DFT results

formula  space group  functional  result  expt.
Lu1 Na3 O7 Si2  P6$_{3}$/m  HSE06  calculated minimum direct energy gap 5.71 eV; calculated E$_{gap}$ with SO coupling 5.54 eV  -
t-LiMnO$_{2}$  -  HSE06  calculated minimum direct energy gap 3.42 eV  -
As2 Eu1 O8 Sn1  C2/m  HSE06  calculated minimum direct energy gap 0.58 eV  -
Nb2O5  P212121  HSE06  calculated minimum direct energy gap 4.61 eV; calculated E$_{gap}$ with SO coupling 4.56 eV  Nb2O5 (U3O8 type): band gap 3.3 eV; Nb2O5 (orthorhombic, Pbam): band gap 3.5 eV
Cu1 F6 Si1  P-1  HSE06  calculated minimum direct energy gap 4.82 eV  -
Ag6 F12 Ra1  R-3m  HSE06  calculated minimum direct energy gap 0.79 eV; calculated E$_{gap}$ with SO coupling 0.72 eV  -
Mg1 O6 Pb1 Si2  C2/c  HSE06  calculated minimum direct energy gap 5.16 eV; calculated E$_{gap}$ with SO coupling 4.80 eV; calculated direct gap E$_{g}$,dir with spin-orbit coupling included 4.80 eV  -
O6 Pb1 Ti1 W1  P-31c  HSE06  calculated minimum direct energy gap 3.27 eV; calculated E$_{gap}$ with SO coupling 2.66 eV; calculated direct gap E$_{g}$,dir with spin-orbit coupling included 2.99 eV  -
C2 Sr1  Immm  HSE06  calculated minimum direct energy gap 4.17 eV; calculated E$_{gap}$ with SO coupling 3.92 eV  -
Cr1 Se2 Sn1  P1  HSE06  calculated minimum direct energy gap 1.40 eV; calculated E$_{gap}$ with SO coupling 1.19 eV  -
Cs1 F5 K2 Pd1  P4/mbm  HSE06  calculated minimum direct energy gap 4.66 eV; calculated E$_{gap}$ with SO coupling 4.57 eV; calculated direct gap E$_{g}$,dir with spin-orbit coupling included 4.57 eV  -
Ac2 Hg1 O8 Os1  C2/m  r2SCAN  calculated minimum direct energy gap 1.31 eV; calculated E$_{gap}$ with SO coupling 1.14 eV  -
Pb1 Rb1 Sb1  P6$_{3}$mc  r2SCAN+rVV10  calculated minimum direct energy gap 0.70 eV; calculated E$_{gap}$ with SO coupling 0.22 eV  -
Cs2PuBr4F2  P-1  r2SCAN+U  calculated minimum direct energy gap 1.38 eV; calculated E$_{gap}$ with SO coupling 1.39 eV  -
C$_{7}$H$_{10}$F$_{6}$O$_{4}$  C2/c  HSE06  calculated minimum direct energy gap 8.12 eV; calculated E$_{gap}$ with SO coupling 8.12 eV  -
Au2 F8 Pd1  P2$_{1}$/c  HSE06  calculated minimum direct energy gap 3.39 eV  -
Na2ZnGe2Se6  I4/mcm  HSE06  calculated minimum direct energy gap 2.38 eV; calculated E$_{gap}$ with SO coupling 2.21 eV  Na2ZnGe2Se6 (tetragonal): band gap 2.36 eV
Al1 Ca3 Fe1 O12 Si1 Zr2  I-42d  HSE06  calculated minimum direct energy gap 4.46 eV  -
Rb3Pb2Br2Cl5  I4/mmm  r2SCAN+rVV10  calculated minimum direct energy gap 2.69 eV; calculated E$_{gap}$ with SO coupling 1.68 eV  -
Se4 Sn1 Y2  Fd-3m  HSE06  calculated minimum direct energy gap 1.75 eV; calculated E$_{gap}$ with SO coupling 1.66 eV; calculated direct gap E$_{g}$,dir with spin-orbit coupling included 1.66 eV  -
As1 Cs3 Ge1 Se5  P2$_{1}$/c  HSE06  calculated minimum direct energy gap 2.77 eV; calculated E$_{gap}$ with SO coupling 2.68 eV  -
PbSe  Cmcm  GW (G0W0@r2SCAN)  calculated minimum direct energy gap 1.47 eV; Z factor at the valence band edge 0.77; Z(CBM) 0.80; calculated E$_{gap}$ with SO coupling 0.99 eV; calculated direct gap E$_{g}$,dir with spin-orbit coupling included 1.03 eV  PbSe (Fm-3m): band gap 0.28 eV (300 K); PbSe (rocksalt, Fm-3m): smallest direct gap 0.29 eV (300 K, direct)
Ce2Cl5F2  Cmmm  r2SCAN+U  calculated minimum direct energy gap 0.06 eV  -
B2 Ba1 O5 Zn1  C2  GW (G0W0@r2SCAN)  calculated minimum direct energy gap 7.06 eV; Z factor at the valence band edge 0.80; Z(CBM) 0.86; calculated E$_{gap}$ with SO coupling 6.54 eV; calculated direct gap E$_{g}$,dir with spin-orbit coupling included 7.05 eV  -